DFT results

Cu2Co(110) surface [Fm-3m, no. 225], d_slab = 7.8 Å by MACE-MPA-0 (machine-learned potential) → surface energy 0.94 J/m2
hexagonal sodium antimonide(0001) surface, d_slab = 14.3 Å by DFT (PBEsol) (remark: doubtful: it includes the strain energy of another functional's geometry) → surface energy 0.29 J/m2
Ni2CoSi6(001) surface [Immm, no. 71], d_slab = 5.7 Å by r2SCAN meta-GGA (remark: doubtful: it includes the strain energy of another functional's geometry) → surface energy 1.70 J/m2
TiWSi4 [Amm2], (010) surface, 10.0 Å film by DFT (PBEsol) → surface energy 1.99 J/m2
tantalum phosphide(11-20) surface [P-6m2, no. 187], d_slab = 6.6 Å by DFT (PBE) → surface energy 2.48 J/m2
L12 Ni3Fe [Pm-3m], (111) surface, 6.0 Å film by WC (remark: doubtful: it includes the strain energy of another functional's geometry) → surface energy 2.36 J/m2
Au2Pd(001) surface [I4/mmm, no. 139], d_slab = 12.1 Å by WC (remark: doubtful: it includes the strain energy of another functional's geometry) → surface energy 1.46 J/m2
InAu3(100) surface [Pmmn, no. 59], d_slab = 7.1 Å by r2SCAN meta-GGA (remark: doubtful: it includes the strain energy of another functional's geometry) → surface energy 0.68 J/m2
PtCoSi2(010) surface [Pmc2_1, no. 26], d_slab = 11.8 Å by DFT-LDA (remark: doubtful: it includes the strain energy of another functional's geometry) → surface energy 2.59 J/m2
Al2Co(11-20) surface [P-3m1, no. 164], d_slab = 5.5 Å by DFT-LDA (remark: doubtful: it includes the strain energy of another functional's geometry) → surface energy 1.85 J/m2
vanadium dioxide(R), (001) surface plane, d_slab = 5.7 Å by DFT (PBE) → surface energy 0.97 J/m2
tetragonal molybdenum monoboride(110) surface, d_slab = 4.4 Å by DFT-LDA → surface energy 3.29 J/m2
GeZrO4(010) surface [Cmmm, no. 65], d_slab = 13.4 Å by r2SCAN+rVV10 (remark: doubtful: it includes the strain energy of another functional's geometry) → surface energy 1.42 J/m2
AlIn2As3(010) surface [Imm2, no. 44], d_slab = 6.3 Å by PET-MAD-S 1.6 (machine-learned potential) → surface energy 0.67 J/m2
AlGaCo2(110) surface [P4/mmm, no. 123], d_slab = 4.1 Å by DFT-LDA (remark: doubtful: it includes the strain energy of another functional's geometry) → surface energy 2.52 J/m2
Hg2SSe(11-20) surface [P3m1, no. 156], d_slab = 10.6 Å by r2SCAN+D4 (remark: doubtful: it includes the strain energy of another functional's geometry) → surface energy 0.27 J/m2